Calculated properties

Within r²SCAN ΔSCF, an O atom (neighbours Ga at 1.82 Å (which has 4 O), Zn at 1.92 Å (4 O), In at 2.10 Å (4 O); 2.59 Å from the defect) at an O vacancy with one H 2.1 Å away (charge -1; as H on metal; the missing O was bonded to 2 In, 1 Ga and 1 Zn; the metals nearest to the vacant site are In at 1.3 Å, In at 2.1 Å, Ga at 2.3 Å, Zn at 2.7 Å and Ga at 3.4 Å) in InGaZnO4 (amorphous, quench rate = 3 K/ps) (remark: not checked against measurements; a learned potential made the glass; metals trap two of the electrons, and in HSE06 such forms are almost never as stable as charge +1; without the cell's charged background, about 0.2 eV higher per unit of positive charge) is found to have an O 1s core-level binding energy shift relative to the O average in the defect-free film of -0.33 eV.